First-principles data

the (010) K2H7P3O9 surface (P-1) (terminated by H over KH) was studied in r²SCAN, where its scalar surface stress ½ Tr f (positive if tensile) equals -0.1 N/m.
Within r²SCAN, the (001) surface of Pr3NbO7 (Cmcm) (ending in half a plane of PrNb over 2 O) (remark: 4f levels left out) is found to have a scalar surface stress ½ Tr f (positive if tensile) of 0.1 N/m.
the (100) Heusler ScNi2In surface (terminated by a half-occupied layer of Ni over ScIn) was studied in r²SCAN, where its scalar surface stress ½ Tr f (positive if tensile) equals 0.8 N/m.
the (100) GdNiAl2 surface (Cmcm) (terminated by GdNiAl2 over GdNiAl2) was studied in r²SCAN, where its scalar surface stress ½ Tr f (positive if tensile) equals 1.8 N/m.
the (100) CuIrO4 surface (Cmmm) (terminated by O over CuIrO2) was studied in r²SCAN, where its scalar surface stress ½ Tr f (positive if tensile) equals 0.2 N/m.
Within r²SCAN, the (100) Mn3Pd7 surface (C2/m) (terminated by Pd over Mn) is found to have a scalar surface stress ½ Tr f (positive if tensile) of 1.3 N/m.
the (10-10) HoPtIn surface (P-62m) (terminated by Ho over Pt) was studied in r²SCAN, where its scalar surface stress ½ Tr f (positive if tensile) equals 1.1 N/m.
The (11-20) surface of HgMo6S8 (R-3) (ending in S over MoS) was studied in r²SCAN, where its scalar surface stress ½ Tr f (positive if tensile) equals 0.4 N/m.
The (10-11) surface of Ba5Bi3 (P63/mcm) (ending in half a plane of Ba over Bi, Ba, BaBi, Ba, Bi, 2 Ba and Bi) was studied in r2SCAN+rVV10, where its scalar surface stress ½ Tr f (positive if tensile) equals 0.2 N/m.
Within r²SCAN, the (0001) NiAs-type iron monoantimonide surface (terminated by a half-occupied layer of Fe over Sb) is found to have a scalar surface stress ½ Tr f (positive if tensile) of 0.8 N/m.
Within r²SCAN, the (111) Rh2CuGe surface (Fm-3m) (terminated by a half-occupied layer of Ge over Rh) is found to have a scalar surface stress ½ Tr f (positive if tensile) of 1.0 N/m.
Within r²SCAN, the (10-14) facet of NaLuS2 (sodium lutetium sulfide) (R-3m) (terminated by S over NaLu) is found to have a scalar surface stress ½ Tr f (positive if tensile) of 0.8 N/m.
Within r²SCAN, the (111) monoclinic aluminum orthoniobate surface (C2/m) (terminated by O over NbO and Al) is found to have a scalar surface stress ½ Tr f (positive if tensile) of -0.7 N/m.
The (11-20) surface of Hg4ZnTe5 (R3m) (ending in Hg4ZnTe5 over Hg4ZnTe5) was studied in r2SCAN+rVV10, where its scalar surface stress ½ Tr f (positive if tensile) equals 0.4 N/m.
Within r²SCAN, the (100) TiNiGe surface (Pnma) (terminated by Ti over Ni) is found to have a scalar surface stress ½ Tr f (positive if tensile) of -3.2 N/m.
the (001) Sr3Nb2O7 surface (I4/mmm) (terminated by O over Sr) was studied in r²SCAN, where its scalar surface stress ½ Tr f (positive if tensile) equals 1.1 N/m.
Within r²SCAN, the (101) facet of K4GeO4 (potassium orthogermanate) (P-1) (terminated by K over K and 2 O) is found to have a scalar surface stress ½ Tr f (positive if tensile) of 0.0 N/m.
Within r²SCAN, the (0001) facet of NbS (niobium(II) sulfide) (P-6m2) (terminated by a half-occupied layer of S over Nb) is found to have a scalar surface stress ½ Tr f (positive if tensile) of 2.6 N/m.
Within r²SCAN, the (103) YbAu2Si2 surface (I4/mmm) (terminated by Au over Si) is found to have a scalar surface stress ½ Tr f (positive if tensile) of 1.0 N/m.
The (10-10) surface of SmOs2 (P63/mmc) (ending in Sm2Os over 2 Os) was studied in r²SCAN, where its scalar surface stress ½ Tr f (positive if tensile) equals 4.3 N/m.
Within r²SCAN, the (101) surface of Ca5Ag3 (I4/mcm) (ending in half a plane of Ca over Ca and Ag) is found to have a scalar surface stress ½ Tr f (positive if tensile) of 0.6 N/m.
Within r²SCAN, the (001) Cu2GaF6 surface (Pnnm) (terminated by Cu over 2 F) is found to have a scalar surface stress ½ Tr f (positive if tensile) of 0.8 N/m.
the (100) SrCaPt surface (Pnma) (terminated by Sr over Ca) was studied in r²SCAN, where its scalar surface stress ½ Tr f (positive if tensile) equals 1.6 N/m.
the (10-10) NdPtSn surface (P-62m) (terminated by Nd over Pt) was studied in r²SCAN, where its scalar surface stress ½ Tr f (positive if tensile) equals 1.3 N/m.